- diamond(100)-(2×1), with one H on each dimer atom, etch step (*C)2(*CH)CH + CF3(g) → (*C)2(*CH)C• + CHF3(g) (CF3• taking H), 1.01 nm² cell: r²SCAN+rVV10 C-H distance at the transition state (a bond that the reaction forms) 1.42 Å, C-H distance at the transition state (a bond that the reaction breaks) 1.30 Å, lower bound on the transition state's imaginary frequency 1319 cm-1